Ti2Ta2NbVC6 (space group Amm2)
functional: r²SCAN+rVV10
remark: doubtful: it includes the strain energy of another functional's geometry
E_mix (ref. TiTaNbC3 and TiTaVC3, both I4mm): 6.345 meV per atom